Computed values

crystal & space group & theory & result \\
\hline
tetragonal SrTiN$_{2}$ & P4/nmm, #129 & r²SCAN & crystal density 4.68 g/cm3; decomposition energy (negative if stable) -134 meV per atom; E$_{coh}$ 5.62 eV/atom \\
Th2Sb2AsS & P4mm & r2SCAN+rVV10 & crystal density 8.77 g/cm3; decomposition energy (negative if stable) -7 meV per atom; E$_{coh}$ 5.48 eV/atom; N(E$_{F}$) 0.26 per eV per atom \\